According to PET-MAD-S 1.6 (machine-learned potential), neutral interstitial hydrogen (H_i) in B2NP in R3m (relative to the pure elements, supercell of 28 atoms) has a formation enthalpy of 0.79 eV.